Computed values

## reaction SiH₄* → SiH₃* + H* on Si-terminated MnP-type RhSi(011) (axes b < a < c) precovered with 12.6 Si per nm², cell cross-section 1.58 nm^2
RPBE//rev-vdW-DF2 results
remark: the search may have missed a lower arrangement of the layer
reverse activation barrier from the separately adsorbed products: 1.20 eV
energy of the activated complex relative to the reactant in the gas phase: 0.59 eV

## the reaction H2O* → OH* + H* on Mo(110) precovered with 4.5 N(CH3)2 per nm², 1.12 nm² cell
RPBE//rev-vdW-DF2 results
remark: the layer rearranges into a higher form than its reference, and a lower one may exist
reverse activation barrier from the separately adsorbed products: 1.69 eV

## Si₃H₈* ⟶ SiH₃SiHSiH₃* + H* on a 5.1 nm⁻² F-precovered, Si-terminated IrSi(011) surface (b < a < c), cell cross-section 1.57 nm^2
RPBE//rev-vdW-DF2 results
remark: a bond is so stretched that an adsorbate may be little more than its pieces; an adsorbed state may be short-lived; the saddle is mainly another motion than the bond's breaking
reverse activation barrier from the separately adsorbed products: 1.61 eV

## SiH₂Cl₂(ads) → SiH₂Cl(ads) + Cl(ads) over Cl-precovered (7.2 per nm²) Ru/Si-terminated RuSi(110) of the CsCl type, cell cross-section 0.97 nm^2
RPBE//rev-vdW-DF2 results
remark: the saddle has no imaginary mode on a rigid slab; the surface itself rearranges; the layer rearranges into a higher form than its reference, and a lower one may exist; the saddle is mainly another motion than the bond's breaking
reverse activation barrier from the separately adsorbed products: 0.76 eV
energy of the activated complex relative to the reactant in the gas phase: 1.83 eV
transition-state destabilization relative to the clean surface, both energies referenced to the gas (positive = less stable): 1.61 eV

## the reaction SiH2Cl2* → SiHCl2* + H* on Si-terminated NiSi2(111) precovered with 15.6 Ni per nm², 1.15 nm² cell
r²SCAN+rVV10//rev-vdW-DF2 results
remark: the same calculation in rev-vdW-DF2 missed its lab check on clean surfaces' barriers
reverse activation barrier from the separately adsorbed products: 0.18 eV
energy of the activated complex relative to the reactant in the gas phase: -2.11 eV

## the reaction Si3H8* + Cl* → SiH3SiH2SiH2* + HCl* on Co/Si-terminated CoSi(100) precovered with 8.5 Cl per nm², 1.17 nm² cell
rev-vdW-DF2 results
remark: this method missed its lab check on clean surfaces' barriers; the surface itself rearranges; the layer rearranges into a higher form than its reference, and a lower one may exist; the barrier may be too high, as the path starts above the reactants' lowest state
reverse activation barrier from the separately adsorbed products: 1.71 eV

## the reaction C2H2* → 2 CH* on Si-terminated Mo3Si(110) precovered with 17.7 Si per nm², 1.35 nm² cell
r²SCAN+rVV10//rev-vdW-DF2 results
remark: the same calculation in rev-vdW-DF2 missed its lab check on clean surfaces' barriers; the surface itself rearranges; an adsorbed state may be short-lived; the search may have missed a lower arrangement of the layer; the barrier may be too low, as DFT didn't follow the whole path
reverse activation barrier from the separately adsorbed products: 1.84 eV

## reaction SiH₄* + F* → SiH₃* + HF* on Rh(111) precovered with 11.9 F per nm², cell cross-section 1.01 nm^2
optB88-vdW//rev-vdW-DF2 results
remark: the same calculation in rev-vdW-DF2 missed its lab check on clean surfaces' barriers; an adsorbed state may be short-lived; a lower path, on which other bonds change too, may exist
reverse activation barrier from the separately adsorbed products: 2.64 eV

## H₂(ads) → 2 H(ads) on the Ir(211) surface with a preadsorbed MeCp coverage of 2.2 nm⁻², cell cross-section 1.82 nm^2
rev-vdW-DF2 results
remark: this method missed its lab check on clean surfaces' barriers; the barrier may be too high, as the path starts above the reactants' lowest state; the saddle is mainly another motion than the bond's breaking
reverse activation barrier from the separately adsorbed products: 1.52 eV
energy of the activated complex relative to the reactant in the gas phase: 0.39 eV

## SiH₃Cl* → SiH₃* + Cl* on Ni/Si-terminated NiSi(111) with 2.6 preadsorbed PF₃ per nm², cell cross-section 1.16 nm^2
rev-vdW-DF2 results
remark: this method missed its lab check on clean surfaces' barriers
reverse activation barrier from the separately adsorbed products: 2.01 eV

## reaction Si2H6* → 2 SiH3* on Ni-terminated δ-Ni2Si(100) (axes b < a < c) precovered with 5.7 Cl per nm², cell cross-section 1.05 nm^2
RPBE//rev-vdW-DF2 results
remark: a lower path, on which other bonds change too, may exist
reverse activation barrier from the separately adsorbed products: 2.22 eV
energy of the activated complex relative to the reactant in the gas phase: 0.97 eV

## reaction Si₃H₈* → SiH₃SiH₂* + SiH₃* on Si-terminated tetragonal MoSi₂(112) precovered with 8.1 Cl per nm², cell cross-section 1.24 nm^2
RPBE//rev-vdW-DF2 results
remark: the surface itself rearranges; the layer rearranges into a higher form than its reference, and a lower one may exist; the layer has a lower arrangement that the search missed; may include a further rebuilding of the surface; DFT didn't follow the whole path
reverse activation barrier from the separately adsorbed products: 2.19 eV

## reaction AlCl* → Al* + Cl* on Al/Rh-terminated RhAl(110) precovered with 8.9 O per nm², cell cross-section 1.01 nm^2
rev-vdW-DF2 results
remark: this method missed its lab check on clean surfaces' barriers; the surface itself rearranges; the saddle has no imaginary mode on a rigid slab; the layer rearranges into a higher form than its reference, and a lower one may exist; may include a further rebuilding of the surface
reverse activation barrier from the separately adsorbed products: 0.93 eV

## H₂* → 2 H* on the Si-terminated (112) surface of tetragonal WSi₂ with 9.6 preadsorbed H atoms per nm², cell cross-section 1.24 nm^2
optB88-vdW//rev-vdW-DF2 results
remark: the same calculation in rev-vdW-DF2 missed its lab check on clean surfaces' barriers; the layer rearranges into a higher form than its reference, and a lower one may exist
reverse activation barrier from the separately adsorbed products: 1.29 eV

## the reaction AlH(CH3)2* → AlH(CH3)* + CH3* on Al/Sc-terminated Al3Sc(111) precovered with 10.3 Sc per nm², 1.16 nm² cell
rev-vdW-DF2 results
remark: this method missed its lab check on clean surfaces' barriers; an adsorbed state may be short-lived; the program warned about an electronic state; further bonds break past the saddle
reverse activation barrier from the separately adsorbed products: 0.41 eV